- TiN(100) from a bare start, with 1.4 N per nm² substituted, each by 2 O, removal of one surface atom as NO(g), 0.71 nm² cell: r²SCAN+rVV10 (remark: not checked against measurements; a rebuilt layer, which a real surface needn't reach; an upper bound) removal energy at the easiest site found, with any ligands taken from the surface 7.99 eV
- hydroxylated monoclinic HfO2(001) with 7.6 μ-OH per nm², after adsorbing 3.8 HCl/nm², removal of one surface atom as H2O(g), 1.05 nm² cell: HSE06//r²SCAN+rVV10 (remark: not checked against measurements; an upper bound) removal energy at the easiest site found, with any ligands taken from the surface 1.27 eV
- F/W(110) with 3.5 F atoms nm⁻² adsorbed on the originally clean surface, removal of one surface atom as W(g), 0.85 nm² cell: RPBE//r²SCAN+rVV10 (remark: not checked against measurements; an upper bound) removal energy at the easiest site found, with any ligands taken from the surface 8.24 eV
- Si(100)-(2×1):H (one H on each dimer atom) with 1.7 H per nm² replaced by Cl, removal of one surface atom as SiCl(g), 1.18 nm² cell: HSE06//r²SCAN+rVV10 (remark: not checked against measurements; an upper bound) removal energy at the easiest site found, with any ligands taken from the surface 6.11 eV
- initially bare Pt(111), after adsorbing 30.0 H per nm², removal of one surface atom as PtH3(g), 0.80 nm² cell: RPBE//r²SCAN+rVV10 (remark: not checked against measurements; a rebuilt layer, which a real surface needn't reach; an upper bound) removal energy at the easiest site found, with any ligands taken from the surface 2.72 eV
- H/Si0.5Ge0.5(100)-(2×1) (one H per dimer atom) + 13.1 O(ads) per nm², removal of one surface atom as GeH(g), 1.23 nm² cell: HSE06//r²SCAN+rVV10 (remark: not checked against measurements; a rebuilt layer, which a real surface needn't reach; an upper bound; one random arrangement of the alloy) removal energy at the easiest site found, with any ligands taken from the surface 3.25 eV
- Al2O3 (amorphous, OH-terminated, rearranged) with Cl substituted for OH at an areal density of 3.6 nm⁻², removal of one surface atom as AlCl3(g), 1.11 nm² cell: r²SCAN+rVV10 (remark: not checked against measurements; a rebuilt layer, which a real surface needn't reach; an upper bound; one patch of a glass that a learned potential made) removal energy at the easiest site found, with any ligands taken from the surface 5.34 eV
- I/Al(110) with 2.2 I atoms nm⁻² adsorbed on the originally clean surface, removal of one surface atom as Al(g), 0.90 nm² cell: RPBE//r²SCAN+rVV10 (remark: not checked against measurements; an upper bound) removal energy at the easiest site found, with any ligands taken from the surface 3.31 eV
- initially bare Cu(111), after adsorbing 27.3 O per nm², removal of one surface atom as CuO(g), 0.66 nm² cell: r²SCAN+rVV10 (remark: not checked against measurements; a rebuilt layer, which a real surface needn't reach; an upper bound) removal energy at the easiest site found, with any ligands taken from the surface 5.97 eV
- rearranged form of amorphous Si3N4 with NH2 and NH, after replacing 3.4 NH2 per nm² by F, removal of one surface atom as SiF4(g), 1.16 nm² cell: RPBE//r²SCAN+rVV10 (remark: not checked against measurements; an upper bound; one patch of a glass that a learned potential made) removal energy at the easiest site found, with any ligands taken from the surface 9.15 eV
- surface of amorphous InGaZnO4, initially clean, with HBr adsorbed at an areal density of 12.0 nm⁻², removal of one surface atom as InBr3(g), 1.16 nm² cell: HSE06//r²SCAN+rVV10 (remark: not checked against measurements; a rebuilt layer, which a real surface needn't reach; an upper bound; one patch of a glass that a learned potential made) removal energy at the easiest site found, with any ligands taken from the surface 1.67 eV
- AlN(10-10), with one NH2 on each top Al and one H on each top N, after replacing 6.5 NH2 per nm² by F, removal of one surface atom as AlF3(g), 0.93 nm² cell: r²SCAN+rVV10 (remark: not checked against measurements; an upper bound) removal energy at the easiest site found, with any ligands taken from the surface 7.87 eV